r²SCAN run on ScTiAl2 in P4/mmm finished: CIE 1976 lightness = 76, a* coordinate in CIELAB color space = -1, CIE 1976 b* coordinate = 1, CIE 1976 a,b chroma = 2
r²SCAN run on BaYSi4 in Pbam finished: CIE 1976 lightness = 76, a* coordinate in CIELAB color space = 2, CIE 1976 b* coordinate = 5, CIE 1976 a,b chroma = 6